Computed values

Within harmonic transition-state theory on rev-vdW-DF2, the reaction Mo(CH2CHCH2)Cp(CO)2* + H* → MoCp(CO)2* + CH3CHCH2* on Mo(111) (remark: this method missed its lab check on barriers; the saddle is only one stage's, and another may be higher; the barrier may be far too high, as the path may not begin at the reactant's lowest pose; DFT didn't follow the whole path) is found to have a 200 °C forward rate constant per site at unit coverages, log10(k/s⁻¹) of -2.0, a 300 °C forward rate constant per site at unit coverages, log10(k/s⁻¹) of 0.7, a 400 °C forward rate constant per site at unit coverages, log10(k/s⁻¹) of 2.6 and a log10 of the backward rate constant in site⁻¹ s⁻¹ at 300 °C and unit coverages of -2.2. Interstitial F diffusion in niobium nitride (NbN) (P$\bar{6}$m2, no. 187) (at the highest saddle for diffusion in three dimensions, F next to 4 Nb and 3 N, host N displaced off the lattice sites) was studied in r2SCAN, where its ħω of F (softer of two modes perpendicular to the path, fixed host) equals 52 meV and its ħω of F (stiffer of two modes perpendicular to the path, fixed host) equals 83 meV. Within r²SCAN with semicore states, an O atom (bonded to 1 In and 3 Zn at 1.96 to 2.16 Å) in In-Zn-O in the amorphous phase (In:Zn at. ratio 1:5) (defect-free, quenched sample 5) (remark: such values missed their lab check; a learned potential made the glass) is found to have a nuclear quadrupole coupling constant C_Q of ¹⁷O of 2.23 MHz. A Ga atom (bonded to 5 O; 2.55 Å from the defect) at an O vacancy holding one H (charge +1; as H on metal; the missing O was bonded to 1 In, 1 Ga and 1 Zn; nearest metals Zn at 1.8 Å, In at 2.0 Å, Ga at 2.5 Å, Ga at 3.3 Å and In at 3.7 Å) in a-InGaZnO$_4$ (cooling rate 3 K/ps) was studied in r2SCAN (remark: such values missed their lab check; a learned potential made the glass), where its quadrupole interaction constant C_Q of the ⁷¹Ga nucleus equals 21.5 MHz and its η (EFG) equals 0.75. Within HSE06, the Vac$_{Ga}$–In$_{Ga}$ complex in wurtzite gallium nitride (charge -1, spin 1, about Cs symmetry, nucleus: Ga with 4 N at 1.92 to 1.95 Å, 1.93 Å from the atom with the most spin, mean of 2 alike) (remark: the isotropic part lacks core polarization) is found to have a ⁶⁹Ga isotropic hyperfine coupling of -48.3 MHz and an anisotropic part (A∥ − a$_{iso}$)/2 of the ⁶⁹Ga hyperfine interaction of 1.77 MHz. Zn on Ta's site in amorphous Ta50N32O18 (mean over sites) was studied in PBEsol on r²SCAN geometries (remark: not checked against measurements; a learned potential made the glass; only 2 sites gave a value; sites were chosen for an easy hop of the host's atom), where its impurity–vacancy binding energy with a neighboring V_Ta (positive values mean attraction) equals 0.00 eV, its vacancy exchange barrier with a neighboring Ta vacancy equals 0.85 eV and its relative activation energy for vacancy hopping vs Ta (barrier difference less binding) equals -1.12 eV. The O$_{i}$–Ge$_{Zr}$ complex in monoclinic zirconia (charge +1, spin 1/2, about C1 symmetry, nucleus: Ge with 6 O at 1.84 to 1.97 Å, part of the defect, 2.69 Å from the atom with the most spin) was studied in PBEsol on HSE06 geometries (remark: the isotropic part lacks core polarization), where its ⁷³Ge isotropic HF parameter a equals 7.86 MHz and its uniaxial part (A∥ − A$_{iso}$)/2 of the Ge-73 hyperfine tensor equals -0.12 MHz. Within HSE06, a Zn atom (bonded to 1 N at 1.93 Å and 3 O at 1.95 to 2.17 Å; bonded to the added N; 2.9 Å into the amorphous InGaZn4O7 from the interface) at an O vacancy with added N (charge 0; spin moment 1 μB; 2.2 Å into the amorphous InGaZn4O7 from the interface) in a stack of amorphous Al2O3 on amorphous InGaZn4O7 (remark: one small model of the interface) is found to have an IAO partial charge on Zn in the ground state of 1.48 e. Within HSE06, the Si$_{Hf}$–Si$_{Hf}$ complex in HZO (HfZrO$_4$) (Pc, no. 7) (polar orthorhombic phase, Hf and Zr in alternate (001) planes, charge +1, spin 1/2, about C1 symmetry, nucleus: Zr with 7 O at 2.05 to 2.66 Å, 2.66 Å from the atom with the most spin) (remark: a lower, rearranged state exists; the isotropic part lacks core polarization) is found to have an anisotropic component (A∥ − A$_{iso}$)/2 of the ⁹¹Zr hyperfine tensor of 0.16 MHz. a Ge vacancy near the interface of HfO2 on Ge(001) (7.5 Å into the Ge from interface 1, the upper (001) face of Ge against HfO2, at a site bonded to 4 Ge) was studied in r2SCAN (remark: one site in one model; not converged with the cell's size; the same calculation in HSE06 missed its lab check), where its effective correlation energy U_eff at charge state -2 equals 0.48 eV. the reaction Ta(cyclo[CCHCHCHCH])(Cp)* → Ta(Cp)* + cyclo[CCHCHCHCH]* on Si-terminated TaSi2(10-12) was studied in harmonic transition-state theory on rev-vdW-DF2 (remark: this method missed its lab check on barriers; an adsorbate's ring lies on the surface, and has nearly left its metal), where its log10 of the rate constant of the forward reaction in s⁻¹ at 200 °C equals 4.3, its log10 of the rate constant of the forward reaction in s⁻¹ at 300 °C equals 5.8 and its log10 of the rate constant of the forward reaction in s⁻¹ at 400 °C equals 7.0. The band of the symmetric Ru-C stretch of CH bonded to two C and Ru (one mode per cell) at the reacting site after the step RuCp2 → Ru(C5H5)* + C5H5* on Ir(111) with 0.25 ML of O in fcc hollows, (2×2) (1.0 nm² cell) was studied in PBEsol (remark: such values missed their lab check in r2SCAN+rVV10; the product may have lower forms), where its vibrational frequency in the harmonic approximation equals 352 cm^-1. The S$_{C}$–N$_{C}$ complex in 4H-silicon carbide (4H polytype, charge 0, spin 1/2, on the hexagonal site of C and the quasi-cubic site of C, about Cs symmetry, nucleus: C with 4 Si at 1.84 to 1.89 Å, 1.84 Å from the atom with the most spin) was studied in HSE06 (remark: probably depends on the cell's size; rough, as it's sensitive to the k-mesh), where its isotropic HFCC for ¹³C equals 46.5 MHz and its axial component b of the carbon-13 hyperfine tensor (A∥ = a + 2b) equals 1.18 MHz. Within RPBE on rescaled r²SCAN geometries, the V_Ni–P complex in trinickel silicide (Ni$_3$Si) (Pm$\bar{3}$m, no. 221) (P next to 11 Ni and 1 Si, one Si atom moved from its own site to a site of Ni, including the vacancy's formation, P taken from PH3 with release of H2, removed Ni referred to the pure element) (remark: not checked against measurements) is found to have a solution energy without ZPE correction of 0.61 eV and a dissolution energy with r2SCAN zero-point correction of 0.42 eV. An O atom (bonded to 3 Ga; to 3 Ga and 1 Zn without the defect; 1.65 Å from the defect) at interstitial H (charge -1; as a hydroxyl; nearest metals Ga at 2.3 Å, Ga at 2.5 Å, Ga at 2.5 Å, Ga at 2.6 Å and Ga at 2.7 Å) in amorphous In-Ga-Zn oxide (In:Ga:Zn = 1:4:1) was studied in r2SCAN (remark: such values missed their lab check; a learned potential made the glass; it may ionize in a larger cell; metals trap two of the electrons, and in HSE06 such forms are almost never as stable as charge +1), where its nuclear quadrupole coupling constant C_Q of ¹⁷O equals 3.87 MHz and its η (EFG) equals 0.57. B on Si's site next to Pt on Si's site in diamond cubic Si (Fd-3m) (net spin 0 μB at charge +1 and 1 μB at charge 0) was studied in DD-r²SCAN (remark: such barriers missed their lab check, and real ones can be far lower), where its Marcus-theory energy barrier to electron capture, initial charge +1 equals 2.14 eV and its E$_b$ (Marcus), hole capture, q = 0 equals 0.13 eV.